Computed values

- Mg(BC₄N₄)₂·2H₂O in I-42d: r²SCAN+rVV10 dNN(O–H) 0.98 Å, dNN(C–N) 1.15 Å, dNN(B–C) 1.58 Å, dNN(Mg–O) 2.02 Å
- Co₅Al₃ in Cmmm: r2SCAN meta-GGA minimum Co–Co interatomic distance 2.43 Å, dNN(Co–Al) 2.44 Å
- Tl₃MnIn₃I₈ in R-3m: r²SCAN+U+rVV10 dNN(Mn–I) 2.96 Å, dNN(In–I) 3.41 Å, dNN(Tl–I) 3.44 Å
- ordered Ti₂In₂.₅Al₀.₅ in P4/m: r2SCAN meta-GGA dNN(In–Al) 2.85 Å, dNN(Ti–In) 2.91 Å
- L21 Ru₂VGa: r2SCAN meta-GGA dNN(Ru–Ga) 2.59 Å, dNN(Ru–V) 2.59 Å
- TiZnGaAl in Pmmm: r2SCAN meta-GGA dNN(Ti–Ga) 2.75 Å, dNN(Zn–Al) 2.75 Å
- Tl2HgPdCl6 in C2/m: r²SCAN+rVV10 dNN(Pd–Cl) 2.31 Å, dNN(Hg–Cl) 2.33 Å, dNN(Tl–Cl) 3.16 Å
- BeSe in P-3m1: r²SCAN+rVV10 dNN(Be–Se) 2.22 Å